Simulation summary

| Crystal | Symmetry | System | Theory | Remark | Formation energy [eV atom⁻¹] | experiment |
|---|---|---|---|---|---|---|
| YSi₂NbO₈ | I4̄ | - | DFT (PBE) | doubtful: it includes the strain energy of another functional's geometry | -2.8 | - |
| VInAs | C2 | - | r2SCAN meta-GGA | doubtful: it includes the strain energy of another functional's geometry | 0.0 | - |
| HfZrP₂Br₂ | - | nanosheet | DFT (PBE) | - | -0.9 | - |
| NbReS₂Se₂ | P6̄m2 | - | PET-OMat-S (machine-learned potential) | doubtful: it includes the strain energy of another functional's geometry | -0.5 | - |
| Gd₂Co₂AlAs | P4mm | - | DFT (PBE) | - | -0.6 | - |
| ordered Ta₀.₅Nb₀.₅W | P2/m | - | LAK | doubtful: it includes the strain energy of another functional's geometry | 0.0 | - |
| Cd4S2SeTe | P3m1 | P3m1 order with 30% unlike pairs | r2SCAN+D3(BJ) | doubtful: it includes the strain energy of another functional's geometry | -0.7 | - |
| Al₃P₂As | P3m1 | - | DFT (PBE) | - | -0.6 | - |
| MnVP₂Br₂ | Pm | - | SevenNet-0 (machine-learned potential) | - | -0.3 | - |
| Ag6SnSb | Pmm2 | - | PET-MAD-S 1.6 (machine-learned potential) | - | 0.0 | - |
| PbSe | Cmcm | - | PET-OMat-S (machine-learned potential) | doubtful: it includes the strain energy of another functional's geometry | -0.5 | PbSe (Fm-3m): formation enthalpy = -102.9 kJ/mol, or -0.5332 eV/atom (298 K) |
| KSb₂ | C2/m | - | MACE-MPA-0 (machine-learned potential) | - | -0.3 | - |